Calculated properties

Task: estimate the r²SCAN result for La6NiAu2N (space group P2_1/c).
Answer: zz component of the Ni electric-field-gradient tensor in its principal axis system -4.92 ×10²¹ V/m², asymmetry parameter of the electric field gradient at Ni 0.16, magnitude of e²qQ/h at the Ni site 19.3 MHz, frequency of the uppermost Ni NQR line 9.68 MHz, zz component of the N electric-field-gradient tensor in its principal axis system 0.44 ×10²¹ V/m² and asymmetry parameter of the electric field gradient at N 0.68

Q: What does r²SCAN give for Fr3La(AsO4)2 (space group P-3m1)?
A: The zz component of the La electric-field-gradient tensor in its principal axis system is 7.20 ×10²¹ V/m², the asymmetry parameter of the electric field gradient at La is 0.00, the magnitude of e²qQ/h at the La site is 35.9 MHz, the frequency of the uppermost La NQR line is 7.69 MHz, the zz component of the As electric-field-gradient tensor in its principal axis system is -5.26 ×10²¹ V/m² and the asymmetry parameter of the electric field gradient at As is 0.00.

Q: What does r²SCAN give for LaNiPdZn (space group R3m)?
A: The zz component of the Zn electric-field-gradient tensor in its principal axis system is 7.85 ×10²¹ V/m², the asymmetry parameter of the electric field gradient at Zn is 0.00, the magnitude of e²qQ/h at the Zn site is 23.1 MHz and the frequency of the uppermost Zn NQR line is 6.94 MHz.

Q: What does r²SCAN give for La2YMg6 (space group P6/mmm)?
A: The zz component of the Mg electric-field-gradient tensor in its principal axis system is 0.93 ×10²¹ V/m², the asymmetry parameter of the electric field gradient at Mg is 0.03, the magnitude of e²qQ/h at the Mg site is 4.48 MHz and the frequency of the uppermost Mg NQR line is 1.34 MHz.

Q: What does r²SCAN give for BaIr2Zn2B (space group P4/mmm)?
A: The zz component of the Ba electric-field-gradient tensor in its principal axis system is -15.5 ×10²¹ V/m², the asymmetry parameter of the electric field gradient at Ba is 0.00, the magnitude of e²qQ/h at the Ba site is 88.3 MHz, the frequency of the uppermost Ba NQR line is 44.2 MHz, the zz component of the Zn electric-field-gradient tensor in its principal axis system is -5.07 ×10²¹ V/m² and the asymmetry parameter of the electric field gradient at Zn is 0.00.

Q: What does r²SCAN give for Sc3RhGa2AlSn2 (space group Amm2)?
A: The zz component of the Al electric-field-gradient tensor in its principal axis system is -3.08 ×10²¹ V/m², the asymmetry parameter of the electric field gradient at Al is 0.11, the magnitude of e²qQ/h at the Al site is 10.9 MHz, the frequency of the uppermost Al NQR line is 3.26 MHz, the zz component of the Sn electric-field-gradient tensor in its principal axis system is -12.2 ×10²¹ V/m² and the asymmetry parameter of the electric field gradient at Sn is 0.38.

Q: What does r2SCAN+rVV10 give for C12H12CdCl2N4 (space group P-1)?
A: The zz component of the Cd electric-field-gradient tensor in its principal axis system is -4.76 ×10²¹ V/m² and the asymmetry parameter of the electric field gradient at Cd is 0.83.

Q: What does r²SCAN give for MgIrP (space group Pnma)?
A: The zz component of the Mg electric-field-gradient tensor in its principal axis system is -0.50 ×10²¹ V/m², the asymmetry parameter of the electric field gradient at Mg is 0.34, the magnitude of e²qQ/h at the Mg site is 2.42 MHz, the frequency of the uppermost Mg NQR line is 0.711 MHz, the zz component of the P electric-field-gradient tensor in its principal axis system is 2.69 ×10²¹ V/m² and the asymmetry parameter of the electric field gradient at P is 0.91.

Task: estimate the r2SCAN+rVV10 result for FrHgI3 (space group C2/m).
Answer: zz component of the Fr electric-field-gradient tensor in its principal axis system 9.56 ×10²¹ V/m² and asymmetry parameter of the electric field gradient at Fr 0.53

Task: estimate the r2SCAN+rVV10 result for CsPbHgCl5 (space group C2/c).
Answer: zz component of the Cs electric-field-gradient tensor in its principal axis system 6.13 ×10²¹ V/m², asymmetry parameter of the electric field gradient at Cs 0.01, magnitude of e²qQ/h at the Cs site 0.508 MHz, frequency of the uppermost Cs NQR line 0.109 MHz, zz component of the Pb electric-field-gradient tensor in its principal axis system -20.2 ×10²¹ V/m² and asymmetry parameter of the electric field gradient at Pb 0.16

Task: estimate the r²SCAN result for Y2NbNi9 (space group P4/mmm).
Answer: zz component of the Y electric-field-gradient tensor in its principal axis system -0.76 ×10²¹ V/m², asymmetry parameter of the electric field gradient at Y 0.00, zz component of the Nb electric-field-gradient tensor in its principal axis system -0.88 ×10²¹ V/m², asymmetry parameter of the electric field gradient at Nb 0.00, magnitude of e²qQ/h at the Nb site 6.84 MHz and frequency of the uppermost Nb NQR line 1.14 MHz

Q: What does r²SCAN give for YFe2C2 (space group Fddd)?
A: The zz component of the Y electric-field-gradient tensor in its principal axis system is -6.46 ×10²¹ V/m², the asymmetry parameter of the electric field gradient at Y is 0.17, the zz component of the Fe electric-field-gradient tensor in its principal axis system is 2.93 ×10²¹ V/m², the asymmetry parameter of the electric field gradient at Fe is 0.09, the zz component of the C electric-field-gradient tensor in its principal axis system is -1.63 ×10²¹ V/m² and the asymmetry parameter of the electric field gradient at C is 0.92.

Q: What does r²SCAN give for BaCuUS4 (space group P2_1/m)?
A: The zz component of the Ba electric-field-gradient tensor in its principal axis system is 6.90 ×10²¹ V/m², the asymmetry parameter of the electric field gradient at Ba is 0.29, the magnitude of e²qQ/h at the Ba site is 39.4 MHz, the frequency of the uppermost Ba NQR line is 19.9 MHz, the zz component of the Cu electric-field-gradient tensor in its principal axis system is -4.68 ×10²¹ V/m² and the asymmetry parameter of the electric field gradient at Cu is 0.86.

Q: What does r²SCAN give for Sc2Pd8P (space group Immm)?
A: The zz component of the Sc electric-field-gradient tensor in its principal axis system is -1.19 ×10²¹ V/m², the asymmetry parameter of the electric field gradient at Sc is 0.19, the magnitude of e²qQ/h at the Sc site is 6.35 MHz, the frequency of the uppermost Sc NQR line is 1.36 MHz, the zz component of the P electric-field-gradient tensor in its principal axis system is 4.54 ×10²¹ V/m² and the asymmetry parameter of the electric field gradient at P is 0.73.

Task: estimate the r2SCAN+rVV10 result for TlTbTe2 (space group R-3m).
Answer: zz component of the Tl electric-field-gradient tensor in its principal axis system -3.12 ×10²¹ V/m², asymmetry parameter of the electric field gradient at Tl 0.00, zz component of the Te electric-field-gradient tensor in its principal axis system 3.46 ×10²¹ V/m² and asymmetry parameter of the electric field gradient at Te 0.00

Task: estimate the r2SCAN+rVV10 result for FrGdS4 (space group P4/nbm).
Answer: zz component of the Fr electric-field-gradient tensor in its principal axis system -33.5 ×10²¹ V/m², asymmetry parameter of the electric field gradient at Fr 0.00, zz component of the Gd electric-field-gradient tensor in its principal axis system 3.96 ×10²¹ V/m², asymmetry parameter of the electric field gradient at Gd 0.00, magnitude of e²qQ/h at the Gd site 122 MHz and frequency of the uppermost Gd NQR line 60.8 MHz